Computed values

[derived from AMSET without the carriers' screening of phonons (r²SCAN's bands fitted to HSE06's, with spin-orbit coupling), and from the phonons' Boltzmann equation (r²SCAN)] MgSb₂O₄ (P4₂/mbc), temperature: 300: peak figure of merit with holes at 900 K for the lattice scaled from 300 K = 0.32
[r2SCAN meta-GGA] hafnium zirconium chloride (HfZrCl₈) (C2): shear modulus = 11 GPa, Young's modulus = 28 GPa
[r²SCAN, Reuss's bound at 300 K] Hf-Ti-Al compound Hf₃TiAl₃ (P6mm): Reuss bulk modulus at 300 K by r2SCAN = 119.5 GPa
[r2SCAN meta-GGA] TmScO3 (R-3), (10-11) surface: surface energy = 1.63 J/m2
[HSE06 hybrid DFT] palladium titanium oxide (PdTi₃O₇) (P2₁/m): volume = 13.6 Å³/atom
[r2SCAN meta-GGA] Hg2Cd (Pnnm): volume = 24.1 Å³/atom
[r²SCAN+rVV10] Sn₃Ca₉Si₄O₁₆I₈ (P1): bulk modulus = 36 GPa
[r2SCAN meta-GGA] mercury zinc selenide (HgZn₂Se₃) (Cc): volume = 24.8 Å³/atom
[r2SCAN meta-GGA] actinium rhodium carbide (AcRhC₂) (P4₁): shear modulus = 58 GPa, Young's modulus = 154 GPa
[perturbation theory (r²SCAN)] CuLaTeSe (P2₁/c): electronic permittivity, as AMSET was given it = 11.2
[r2SCAN meta-GGA] hafnium zirconium nitride (Hf₃Zr₃N₈) (Pmmn), temperature: 300: lattice thermal conductivity in its best direction at 300 K by the Boltzmann equation in r2SCAN = 14.67 W/(m K), mean lattice thermal conductivity with one isotope of each element at 300 K by the Boltzmann equation in r2SCAN = 8.75 W/(m K), share of the heat-carrying phonons' scattering that is by four-phonon collisions at 300 K by the Boltzmann equation in r2SCAN = 8.6 %, free path beyond which half of the heat is carried at 300 K by the Boltzmann equation in r2SCAN = 14.6 nm, lattice thermal conductivity along a at 300 K by the Boltzmann equation in r2SCAN = 14.67 W/(m K), lattice thermal conductivity along b at 300 K by the Boltzmann equation in r2SCAN = 5.42 W/(m K)
[r²SCAN+U] V₃Cu₂AgSr₂O₁₂ (C2/c): density = 4.64 g/cm³, energy above competing phases = 70 meV/atom
[r2SCAN meta-GGA] GeN (Cmc2₁): bulk modulus = 132 GPa
[r2SCAN meta-GGA] KAuTe (P63/mmc), (11-23) surface (remark: perhaps lowered by a distortion): surface energy = 0.25 J/m2
[r²SCAN+rVV10] cubic GaSb: formation energy = -0.21 eV/atom [experimental value: formation enthalpy -43.9 kJ/mol (zincblende, 300 K)]
[r2SCAN meta-GGA] Rb-Ag compound Rb₃Ag (P-3): density = 2.07 g/cm³, cohesive energy = 1.26 eV/atom